{"formula": "cubic MgIn₇", "sg": "Fm3̄m, cubic", "xc": "HSE06", "theoretical electronic band gap [eV]": 0.00}
{"formula": "orthorhombic CsGaSe₂", "sg": "Immm, orthorhombic", "case": "under 8 GPa pressure", "xc": "PBEsol", "theoretical electronic band gap [eV]": 1.46}
{"formula": "HgSe", "sg": "P63mc", "case": "on the lattice of HgS", "xc": "HSE03", "theoretical electronic band gap [eV]": 0.00, "lab value": "unstrained HgSe (F-43m): band gap = 0.0 eV (zero-gap material)"}
{"formula": "tetragonal BiSF", "sg": "P4/nmm, tetragonal", "xc": "B3PW91", "theoretical electronic band gap [eV]": 2.78}
{"formula": "tetragonal Ir₂NbGe₂", "sg": "I4/mmm, tetragonal", "case": "lattice fixed to that of Co₂NbGe₂", "xc": "rev-vdW-DF2", "theoretical electronic band gap [eV]": 0.00}
{"formula": "monoclinic C₂H₈N₄O₃", "sg": "P2₁/c, monoclinic", "case": "under 0.5 GPa pressure", "xc": "rVV10", "theoretical electronic band gap [eV]": 5.00}
{"formula": "WMo5N3", "sg": "P3m1", "xc": "LDA", "theoretical electronic band gap [eV]": 0.00}
{"formula": "orthorhombic C₄H₆N₂Te₂Ge", "sg": "Pmmn, orthorhombic", "case": "under 1 GPa pressure", "xc": "CAM-B3LYP+SOC", "theoretical electronic band gap [eV]": 5.91}